First-principles data

Compound & Space group & Case & Theory & Remark & Surface energy γ [J m⁻²] \\
\hline
CoNi5Rh4(100) surface & C2/m & film 6.4 angstroms in thickness & hybrid DFT (HSE06) & doubtful: it includes the strain energy of another functional's geometry & 1.84 \\
AgSn5 & Cmmm & (100) surface, 10.0 Å film & GAM & doubtful: it includes the strain energy of another functional's geometry & 0.42 \\
SeSn(110) surface & I4/m & film 12.1 angstroms in thickness & r2SCAN+rVV10 & doubtful: it includes the strain energy of another functional's geometry & 0.19 \\
C4SiTi2W(11-20) surface & P3m1 & film 6.5 angstroms in thickness & DFT (LDA) & doubtful: it includes the strain energy of another functional's geometry & 2.30 \\